Computed values

Ac6IrO12 (space group R-3, no. 148), temperature: 300 | r2SCAN (remark: without scattering by spins) | lattice thermal conductivity in its best direction at 300 K by the Boltzmann equation in r2SCAN: 3.75 W/(m K) | mean lattice thermal conductivity with one isotope of each element at 300 K by the Boltzmann equation in r2SCAN: 3.39 W/(m K) | lattice thermal conductivity along a at 300 K by the Boltzmann equation in r2SCAN: 3.21 W/(m K) | lattice thermal conductivity along b at 300 K by the Boltzmann equation in r2SCAN: 3.21 W/(m K) | lattice thermal conductivity along c at 300 K by the Boltzmann equation in r2SCAN: 3.75 W/(m K)
BaPt4As6 (space group C2/c, no. 15), temperature: 300 | r2SCAN | lattice thermal conductivity in its best direction at 300 K by the Boltzmann equation in r2SCAN: 9.78 W/(m K) | mean lattice thermal conductivity with one isotope of each element at 300 K by the Boltzmann equation in r2SCAN: 9.09 W/(m K) | share of the heat-carrying phonons' scattering that is by four-phonon collisions at 300 K by the Boltzmann equation in r2SCAN: 3.5 % | free path beyond which half of the heat is carried at 300 K by the Boltzmann equation in r2SCAN: 97.9 nm | lattice thermal conductivity along a at 300 K by the Boltzmann equation in r2SCAN: 9.02 W/(m K) | lattice thermal conductivity along b at 300 K by the Boltzmann equation in r2SCAN: 9.78 W/(m K)
Y6GaTe3Se2 (space group C2/m, no. 12), temperature: 300 | r2SCAN+rVV10 (remark: without scattering by electrons; metallic, and in good metals electrons carry most of the heat; the lattice part leaves out scattering by electrons, so may be too high) | lattice thermal conductivity in its best direction at 300 K by the Boltzmann equation in r2SCAN: 13.15 W/(m K) | mean lattice thermal conductivity with one isotope of each element at 300 K by the Boltzmann equation in r2SCAN: 11.68 W/(m K) | lattice thermal conductivity along a at 300 K by the Boltzmann equation in r2SCAN: 11.61 W/(m K) | lattice thermal conductivity along b at 300 K by the Boltzmann equation in r2SCAN: 9.96 W/(m K) | lattice thermal conductivity along c at 300 K by the Boltzmann equation in r2SCAN: 13.11 W/(m K)
rhombohedral BiAlO3 (space group R3c), temperature: 300 | r2SCAN | lattice thermal conductivity in its best direction at 300 K by the Boltzmann equation in r2SCAN: 5.12 W/(m K) | mean lattice thermal conductivity with one isotope of each element at 300 K by the Boltzmann equation in r2SCAN: 4.82 W/(m K) | share of the heat-carrying phonons' scattering that is by four-phonon collisions at 300 K by the Boltzmann equation in r2SCAN: 13.7 % | free path beyond which half of the heat is carried at 300 K by the Boltzmann equation in r2SCAN: 40.1 nm | lattice thermal conductivity along a at 300 K by the Boltzmann equation in r2SCAN: 4.67 W/(m K) | lattice thermal conductivity along b at 300 K by the Boltzmann equation in r2SCAN: 4.67 W/(m K)